Within WC, Si substituting for Be in BeCu (space group Pm-3m) (1 in 16) is found to have a N(E) within ~0.4 eV of E_F of 0.225 states/eV per atom.
an ordered Na0.5Li0.5O(11-20) slab (space group #194) (6.6-Å-thick slab) was studied in WC, where its electron affinity equals 1.53 eV.
Sc5MgN6 (space group #12) was studied in PET-OMAD-S (machine-learned potential) (remark: without LO-TO splitting), where its top zone-centre optical mode equals 654 1/cm.
Within r²SCAN, the (110) surface of Ir2NiGe4 (space group C2/m) (10.1 Å film) is found to have a surface energy of 1.47 J m-2.
Within r²SCAN, TaMoIr3Co3 (space group Amm2) (remark: doubtful: the cells may be in different spin or electronic states, so their differences needn't come from the stated change) is found to have a N(E) within ~0.4 eV of E_F of 0.704 states/eV per atom.
PdTe5 (space group P2/m) was studied in PBEsol, where its N(E) within ~0.2 eV of E_F equals 0.437 states/eV per atom.
Within r²SCAN, Cr2MnZnF8 (space group C2/m) (remark: not the ground state) is found to have a smallest interatomic separation of 1.971 Å.
AgLiF2 (space group #123) was studied in PET-MAD-S 1.6 (machine-learned potential), where its V/N equals 13.1 Å³/atom.
Within MACE-MPA-0 (machine-learned potential), Cu4CaSrO4 (space group #119) is found to have a V/N of 14.4 Å³/atom.
AlAu8 (space group #139) was studied in r²SCAN, where its N(E) within ~0.2 eV of E_F equals 0.277 states/eV per atom.
Within HSE06, the point defect Be_Al (site 3 of 4) in ordered AlP0.25As0.75 (space group #31) (on 1 of 16 sublattice sites) is found to have a calculated widest band gap in the vicinity of the Fermi level of 1.952 eV and a calculated HOMO-LUMO gap of 0.000 eV.
Within r²SCAN, Zr6AlC4 (space group P21/m) is found to have a N(E) within ~0.4 eV of E_F of 0.339 states/eV per atom.
Within r²SCAN, the point defect v_Ge× (site 4 of 7) in Ge11Si (space group #146) (48-atom cell, Si-rich growth conditions) is found to have a formation energy of 2.84 eV.
Within LDA, the (100) surface of BaAg2GaGe (space group P4/nmm) (6.8 Å film) is found to have a WF of 3.34 eV.
Within PBEsol, the point defect Au_Cu× (next to 1 Au, 1 In and 6 Sn) in Sn6InCu3Au2 (space group #148) (24-atom supercell, elemental reference states) is found to have a formation energy of -0.24 eV.
Within HSE06, the point defect Fe_Si in Ni2HfSi2 (space group #139) (on 1 of 10 sublattice sites) (remark: doubtful) is found to have a substitutional energy of 2.39 eV.